DFT results

compound	space group	system	theory	result
Zr2VAl3	R-3m	-2.4% uniaxial strain along [0001]	GGA-PBEsol	average volume per atom 17 Å³/atom
TaNbMo4	P-3m1	-	GGA-PBEsol	lowest zone-center optical phonon frequency (negative if imaginary) 160.6 1/cm; phonon-induced electrical resistivity parallel to the basal plane at 300 K 4.489 μΩ-cm; phonon-induced electrical resistivity in the c direction at 300 K 4.569 μΩ-cm; dimensionless electron–phonon coupling λel-ph 0.262; electron mean free path (EMFP) at 300 K 17.35 nm